First-principles data

(111) CdF₂, top Cd atom (originally bonded to 7 F) carrying 1 TMEDA (TMEDA = tetramethylethylenediamine), surface area of 1.50 nm² per cell by r²SCAN+rVV10 => Bader charge of the Cd atom 1.48 e, total Bader charge of the ligands 0.24 e, outward displacement of the Cd atom 0.23 Å, length of the Cd atom's shortest bond to the surface 2.34 Å, number of the Cd atom's remaining bonds to the surface 7
zinc-blende gallium(III) antimonide, Cd substitutional on Ga by r²SCAN+rVV10 => Bader charge of the Cd atom (defect charge -1) 0.26 e